Compound & System & Theory & Remark & Result \\
\hline
germanium (100) surface in the 2×1 reconstruction with one bromine atom at each end of every dimer & etch step (*Ge)2GeBr2 + HF(g) → (*Ge)GeBr2F + *GeH (HF breaking the Ge-Ge back bond; once the site has reacted with 1 Br2), lateral cell size: 1.28 nm² & r2SCAN+rVV10 & includes the strain of a crowded layer; other bonds change too; the saddle covers only a later part of the step & zero-point correction to the activation barrier (from the adsorbed state) -0.17 eV; zero-point correction to the transition-state energy (relative to the separated reactants) -0.11 eV \\
hydroxylated monoclinic ZrO2(-111), with 4.5 bridging OH per nm² & reaction O-Hf(C5H5)(NMe2)2* + H2O → O-Hf(C5H5)(NMe2)(OH)* + HNMe2 (co-reactant's ligand exchange; following O-H* + HfCp(NMe2)3 → O-Hf(C5H5)(NMe2)2* + HNMe2; the grafted Hf is bonded to two O of the surface), 1.33 nm² cell & r2SCAN+rVV10 & - & zero-point correction to the activation barrier (from the adsorbed state) -0.05 eV; zero-point correction to the transition-state energy (relative to the separated reactants) 0.06 eV; zero-point correction to the adsorption energy before reaction 0.11 eV; zero-point correction to the reaction energy (from the separated reactants to the separated products) 0.08 eV \\
amorphous InGaZnO4 surface with an OH density of 6.9 nm⁻² & reaction O-H* + O-Hf(NMe2)3* → (O)2Hf(NMe2)2* + HNMe2 (later ligand exchange; following O-H* + Hf(NMe2)4 → O-Hf(NMe2)3* + HNMe2; the grafted Hf is bonded to one O and one OH of the surface), 1.16 nm² simulation cell & r2SCAN+rVV10 & one patch of a glass that a learned potential made & zero-point correction to the activation barrier (from an intermediate) 0.01 eV \\
bare α-quartz SiO2(0001), closed by siloxane bridges & reaction HfCl4 → HfCl3* + Cl* (dissociative adsorption), 1.44 nm² cell & r2SCAN+rVV10 & the saddle may be that of another motion & zero-point correction to the activation barrier (from the adsorbed state) -0.02 eV; zero-point correction to the transition-state energy (relative to the separated reactants) -0.01 eV \\
(100) facet of HfF4 & ligand transfer F* + SiCl(CH3)3 → Cl* + SiF(CH3)3, which hands Cl to a top Hf atom (originally bonded to 6 F), in-plane supercell area: 1.52 nm2 & r2SCAN+rVV10 & - & zero-point correction to the activation barrier (from the adsorbed state) -0.02 eV; zero-point correction to the transition-state energy (relative to the separated reactants) 0.00 eV; zero-point correction to the adsorption energy before reaction 0.01 eV; zero-point correction to the reaction energy (from the separated reactants to the separated products) 0.01 eV \\
bare (110) facet of In0.5Ga0.5As & etch step *InCl2 + Cl2(g) → *InCl2-Cl + Cl (on 1 As and 1 In) (Cl2 splitting its Cl-Cl bond; once the site has reacted with 2 Cl2), in-plane supercell area: 1.46 nm2 & r2SCAN+rVV10 & the alloy is an ordered stand-in; the saddle may be that of another motion & zero-point correction to the activation barrier (from an intermediate) -0.01 eV; zero-point correction to the transition-state energy (relative to the separated reactants) 0.02 eV \\
Si(100)-(2×1), with one H on each dimer atom & reaction Si-H* + Hf(NEt2)4 → Si-Hf(NEt2)3* + HNEt2 (ligand exchange on a hydrogen-ended surface), 1.18 nm² cell & r2SCAN+rVV10 & crowded by its periodic images & zero-point correction to the activation barrier (from the adsorbed state) -0.04 eV; zero-point correction to the transition-state energy (relative to the separated reactants) -0.04 eV \\
clean strained-Si (001) surface (2×1, +1.5% in-plane strain) & reaction Ge (adatom) + Si (top layer) → Ge (top layer) + Si (adatom) (an adatom's exchange into the top layer), 2.44 nm² simulation cell & r2SCAN+rVV10 & a bare dimer is flat rather than buckled in some state; its electronic state is in doubt; on this stretched face a flat dimer may be lower & zero-point correction to the activation barrier (from an intermediate) -0.03 eV \\
otherwise H-covered 4H-SiC(000-1) with bilayer steps & reaction F* + H* → HF(g) (recombinative desorption) at an atom of a step's edge and the lower terrace's nearest (Si-F and C-H), 2.62 nm² cell & r2SCAN+rVV10 & the saddle may be that of another motion & zero-point correction to the activation barrier -0.08 eV \\
H-covered (0001) surface of AlN & reaction CH3(g) + H* → CH4(g) (abstraction by a radical) at a surface Al atom, three out of four top-layer atoms carry H, 1.00 nm² simulation cell & r2SCAN+rVV10 & - & zero-point correction to the activation barrier (from the adsorbed state) -0.02 eV; zero-point correction to the transition-state energy (relative to the separated reactants) 0.07 eV; zero-point correction to the adsorption energy before reaction 0.09 eV; zero-point correction to the reaction energy (from the separated reactants to the separated products) 0.20 eV \\
β-Si3N4(0001) bearing 6.0 NH2 groups and 6.0 NH groups per nm² & reaction N-HfCl3* + NH3 → N-HfCl2(NH2)* + HCl (co-reactant's ligand exchange; following N-H* + HfCl4 → N-HfCl3* + HCl; the grafted Hf is bonded to one N and three NH2 of the surface), 1.50 nm² simulation cell & r2SCAN+rVV10 & - & zero-point correction to the activation barrier (from the adsorbed state) 0.04 eV; zero-point correction to the transition-state energy (relative to the separated reactants) 0.10 eV; zero-point correction to the adsorption energy before reaction 0.06 eV; zero-point correction to the reaction energy (from the separated reactants to the separated products) -0.09 eV \\
otherwise H-covered GaN(0001) & reaction NH3(g) + CH3* → NH2* + CH4(g) (exchange with a surface group; the molecule's H atom bonds to the surface group's C atom, and the rest of the molecule stays on the surface) at a surface Ga atom, H on three top atoms in four, a neighbouring Ga bears H, 1.05 nm² cell & r2SCAN+rVV10 & - & zero-point correction to the activation barrier (from the adsorbed state) -0.17 eV; zero-point correction to the transition-state energy (relative to the separated reactants) -0.02 eV; zero-point correction to the adsorption energy before reaction 0.15 eV; zero-point correction to the reaction energy (from the separated reactants to the separated products) 0.05 eV \\